We ran r2SCAN ΔSCF on r2SCAN+rVV10 geometries on a surface Si atom (bonded to F and 2 Si, and to Cl of the adsorbate; 1.5 Å below the adsorbate-free surface's top heavy atom; one of 2 alike) beside reacted Cl2 (split into 2 × Cl (on Si)) on Si(100)-(2×1) with the dangling bond of every dimer atom saturated by one F (0.85 nm⁻² coverage) (remark: other products may be lower) and found that its EB(Si 2p3/2) (adsorbate-free surface E_vac = 0, calibrated to one experimental line) is 107.54 eV, its Si 2p3/2 binding energy shift relative to the substrate peak is 2.00 eV, its initial-state contribution to the Si 2p3/2 core-level shift relative to the substrate peak is 1.29 eV and its relaxation contribution to the Si 2p3/2 chemical shift with respect to the substrate peak is 0.71 eV.

When a Si atom (in C3H9Si; bonded to 3 C, and to O of the surface) of the adsorbed product of the step O-H* + SiMe3(NMe2) → O-SiMe3* + HNMe2 on silylated SiO₂ (α-cristobalite, (101) face) with 2.4 –OSi(CH₃)₃ and 2.4 residual OH per nm² (0.61 nm⁻² coverage) is calculated with PBEsol ΔSCF on r2SCAN+rVV10 geometries (remark: its lab check passed, but had no case like this; one of several forms of this termination; the product may have lower forms), the EB(Si 2p3/2) (adsorbate-free surface E_vac = 0, calibrated to one experimental line) is 105.59 eV and the Si 2p3/2 binding energy shift relative to the substrate peak is -1.99 eV.